r2SCAN+rVV10 run on K₆Br₂Cl₃F (C2/m) finished: m_h* along b = 1.2 m_0, hole effective mass m_h* at 12° from [001] = 13 m_0, m_h at 12° to the (100) plane normal = 27 m_0
r2SCAN+rVV10 run on NbSeCl₃ (P2/c) finished: m*_h (∥ [101̄]) = 1.6 m_0, m_h at 24° to the (100) plane normal = 2.0 m_0, m_h* along b = 3.8 m_0
r2SCAN+rVV10 run on NpOBr₂ (Cm) finished: m_h* along b = 3.4 m_0, a-axis hole mass m_h,a = 12 m_0
r2SCAN run on FrNb(AsO4)2 (C2/m) finished: m_h* along b = 2.9 m_0, m* of holes at 17° from the normal to (001) = 8.0 m_0, valence-band hole effective mass at an angle of 17° to a = 11 m_0
r2SCAN+rVV10 run on Cs₄PoS (P4/mmm) finished: in-plane (ab) hole effective mass = 4.0 m_0, c-axis hole mass m_h,c = 2.4 m_0
r2SCAN+rVV10 run on C₁₂H₁₇ClN₂OS (P1̄) finished: m_h at 3° to the (100) plane normal = 44 m_0
r2SCAN+U run on ZnFe2O4 (P3m1) finished: in-plane (ab) hole effective mass = 4.2 m_0
r2SCAN+rVV10 run on LaGaPo2 (R-3m) finished: in-plane (ab) hole effective mass = 0.21 m_0, c-axis hole mass m_h,c = 0.29 m_0